MnB2TiO6 (R-3), neutral Ti-on-Mn antisite defect (Ti(Mn)), periodic cell with 40 atoms by SCAN+rVV10 => total magnetic moment per cell 17 Bohr magnetons, max. atomic spin moment m_s 4.519 Bohr magnetons
Ba2F2BrI (P4mm), S substituting for Br (S(Br)), 1/4 substitution by PBEsol => total magnetic moment per cell 1 Bohr magnetons
SrCu2O2 (I4_1/amd), Fe substituting for Cu (Fe(Cu)), 1/12 substitution by GAM => total magnetic moment per cell 3 Bohr magnetons, max. atomic spin moment m_s 2.988 Bohr magnetons
Te4O9 (R-3), I substituting for Te (I(Te)) (6-fold site), 1/8 substitution by LDA (remark: doubtful) => total magnetic moment per cell 0.462 Bohr magnetons, max. atomic spin moment m_s 0.058 Bohr magnetons
CsMg4As3 (P4/mmm), neutral As vacancy (V(As)) (8-fold site), periodic cell with 32 atoms by LAK (remark: doubtful) => total magnetic moment per cell 1 Bohr magnetons
Rb5RhSeO2 (P4/mmm), neutral Rb vacancy (V(Rb)) (13-fold site), periodic cell with 36 atoms by r2SCAN => total magnetic moment per cell 7 Bohr magnetons, max. atomic spin moment m_s 1.339 Bohr magnetons
ordered Mg0.25Cd0.75S0.25Te0.75 (R3m), neutral Cd vacancy (V(Cd)) (next to 1 S and 3 Te), periodic cell with 32 atoms by r2SCAN (remark: doubtful) => total magnetic moment per cell 0.253 Bohr magnetons, max. atomic spin moment m_s 0.059 Bohr magnetons
K6CuSi2O8 (P-1), S substituting for O (S(O)) (site 3 of 4), x_S = 12.5% by r2SCAN => total magnetic moment per cell 1 Bohr magnetons, max. atomic spin moment m_s 0.558 Bohr magnetons
CsRbTe3 (Cc), Sb substituting for Te (Sb(Te)) (5-fold site), 1/18 substitution by revPBE0 => total magnetic moment per cell 1 Bohr magnetons, max. atomic spin moment m_s 0.302 Bohr magnetons
CuBC4N4 (P-43m), Pb substituting for B (Pb(B)), 1/4 substitution by mBEEF => total magnetic moment per cell 1 Bohr magnetons, max. atomic spin moment m_s 0.283 Bohr magnetons
Ti4RhCo (P4/mmm), neutral Co-on-Ti antisite defect (Co(Ti)) (next to 4 Co, 1 Rh and 9 Ti), periodic cell with 24 atoms by PBEsol+SOC (remark: doubtful) => total magnetic moment per cell 1.988 Bohr magnetons
Ruddlesden-Popper Ba2ZrO4 (I4/mmm), Ge substituting for O (next to 1 Zr), 1 in 20 by TM => total magnetic moment per cell 2 Bohr magnetons, max. atomic spin moment m_s 0.656 Bohr magnetons